Calculated properties

Ta2O5 (space group Cmmm), (010) surface, 13.0 Å film | PBEsol | electron affinity 4.72 eV; vs experiment: Ta2O5 (phase not stated): electron affinity 3.3 eV
Si₃GeSn₂ (space group Imm2, orthorhombic), (100) facet, 4.1 Å slab, dangling bonds saturated with H | PBEsol | electron affinity 3.49 eV
Ga₃Se₂S (space group Cm, monoclinic), 2D sheet, 2 layers thick | HSE06@PBE (remark: doubtful) | electron affinity 3.83 eV
Mg₂Zn₃O₅ (space group C2/m, monoclinic), (100) facet, 6.8 Å thick film | PBE | electron affinity 3.89 eV
Cs₂Ga₂Br₃Cl₃ (space group Fmm2, orthorhombic), (110) facet, 11.3 Å thick film | PBEsol | electron affinity 4.69 eV
Ga₂SeS (space group R3m, rhombohedral), 2D sheet, 2 layers thick | PBE0@PBE (remark: doubtful) | electron affinity 3.06 eV
γ-CuBr (space group F4̄3m, cubic), (110) facet, 4.0 Å thick film | PBEsol+D3(BJ) | electron affinity 3.28 eV
PbSnS₂ (space group Amm2, orthorhombic), 2D sheet, 1 monolayer | r2SCAN+rVV10 (remark: doubtful) | electron affinity 2.38 eV
Al₃InAsSb₃ (space group R3m, rhombohedral), (112̄0) facet, 17.3 Å thick film | PBEsol+D3(BJ) | electron affinity 4.27 eV
SrCaCu2Sb2 (space group P-3m1), (11-20) surface, 4.5 Å film | PBEsol | electron affinity 2.93 eV
AlNO4 (space group I-4), (100) surface, 6.9 Å film | PBE+D3 | electron affinity 4.55 eV
GaAlSb₂ (space group R3m, rhombohedral), (112̄0) facet, 8.7 Å thick film | HSE06@PBE | electron affinity 3.80 eV
CrPCl (space group P3m1, trigonal), 2D sheet, 1 monolayer | LDA (remark: doubtful) | electron affinity 5.46 eV
CdInAlO₄ (space group R3m, rhombohedral), (112̄0) facet, 6.7 Å thick film | PBE | electron affinity 4.78 eV
rhombohedral GeTe, (112̄0) facet, 6.2 Å thick film | PBEsol | electron affinity 4.37 eV; vs experiment: GeTe (R3m): electron affinity 4.2 eV (2e+20 carriers per cm³, from Al-Al2O3-GeTe junction, tunnelling)
GaP, thin (110)-oriented layer, with a thickness of about 8 Å | LDA | electron affinity 4.45 eV